First-principles data

With LAK, we obtain for La₂NCl in R3̄m a cell volume per atom of 23.0 Å³ per atom.
With DFT-HSE06, we obtain for ZnCd₃Sb₄P₄ in P1 a calculated electronic band gap of 0.67 eV.